Calculated properties

r2SCAN+SOC gives a (110) slab of MgHfZn₂ [Fm-3m, cubic] (6.9 Å film) a work function of 4.50 eV.
r2SCAN+rVV10 gives the point defect Al_Zn in ZnSnSi₂O₇ [C2/c, monoclinic] (1 in 4) a theoretical width of the largest electronic gap close to E_F of 2.184 eV and a theoretical gap between the highest occupied and lowest unoccupied levels of 0.511 eV.
DFT-r2SCAN predicts that Ga3Al2P4Sb [R3m] (remark: doubtful) has an electron effective mass of 0.21 mₑ.
DFT-HSE06 gives the (110) surface of BiNbO4 [Cmc21] (11.3 Å film) a conduction band minimum below the vacuum level of 3.45 eV.